Computed values

crystal; space group; theory; electronic permittivity by r2SCAN
antifluorite K₂O; -; r²SCAN; 2.93
P₂O₅; C222₁, #20; r²SCAN; 2.31
Li₂MgCdHfO₅; C2, #5; r²SCAN; 3.70
LaPtSb; F4̄3m, #216; r²SCAN; 20.21
LiPaUO₆; Pbcn, #60; r²SCAN; 5.93
Al₃P₃N₈; P4₃32, #212; r²SCAN; 5.13
Ag₃VO₄; Pmn2₁, #31; r²SCAN; 5.13
Cs10Rb2TiPb5Sn3S4; P1; r²SCAN; 5.83
Si₃PH₆; I2₁3, #199; r²SCAN; 1.70
KClO₃; P6̄, #174; r²SCAN; 1.89
Mg₃MoN₄; Pmn2₁, #31; r²SCAN; 4.88
Ag2Se; I4/m; r²SCAN; 6.42